Calculated properties

| Compound | Symmetry | Case | Method | Remark | Result |
|---|---|---|---|---|---|
| Ag1 Sr8 (100) surface | I4/mmm | 20.5 Å slab | DFT (r2SCAN) | - | average nearest-neighbour interatomic distance 3.802 angstrom; extent of the slab's atomic coordinates along the surface normal 20.03 angstrom; minimum nearest-neighbour distance 3.543 angstrom |
| Co2Ag3Cu | P3m1 | (11-20) surface, 5.4 Å film | HSE12s | - | magnetic moment per atom 0.67 μB per atom |
| Cr1 O8 Rb3 | I-42m | Cr-site Mo, 1 out of 4 | DFT-PBEsol | - | total spin magnetic moment of the cell 4 μ_B; maximum spin magnetic moment on a single atom 0.988 μ_B |
| Cr6 W7 (10-11) surface | R-3m | 12.4 Å slab | HISS | doubtful: it includes the strain energy of another functional's geometry | specific surface energy 3.56 J/m² |
| N3 Ti2 Zr1 | P-3m1 | N-site O (site 4 of 4), 1 out of 24 | hybrid DFT (HSE06) | - | density of electronic states g(E) within roughly 0.4 eV on either side of the Fermi level 0.293 states/eV per atom |
| Ca3 Ga1 Ir2 | R-3c | neutral Ir self-interstitial, simulation box of 24 atoms | DFT (r2SCAN) | - | largest displacement of a host atom 0.456 angstrom |
| Ti3VGe4Si4 | C2 | neutral Si-on-Ge antisite (next to 3 Ge, 2 Si, 2 Ti and 3 V), 36-atom cell | DFT (LDA) | - | density of electronic states g(E) within roughly 0.4 eV on either side of the Fermi level 0.357 states/eV per atom |
| B2 Bi1 F1 O4 | P32 | B-site Zn (next to 1 F and 3 O), 1 out of 6 | TM | doubtful: it includes the strain energy of another functional's geometry | substitution energy E_sub 4.97 eV |
| Al2 Ga1 N4 Y1 | Pm | - | DFT (LDA) | - | computed largest energy gap near the Fermi level 2.103 eV; computed energy gap between occupied and unoccupied states 2.103 eV |
| Cl1 Eu1 O3 Ti1 (100) surface | C2/m | 9.3 Å slab | DFT (r2SCAN) | - | specific surface energy 1.05 J/m² |
| Ga1 In7 Se8 | Cm | sheet, 1L | rVV10 | - | CBM depth below vacuum 4.73 eV |
| Cd2 Hg1 Se2 Te1 | P3m1 | Te-site Sb, 1 out of 4 | rSCAN | doubtful: the moment doesn't fit the electron count, so bands are partly filled on this k-mesh | total spin magnetic moment of the cell 0.556 μ_B; maximum spin magnetic moment on a single atom 0.101 μ_B |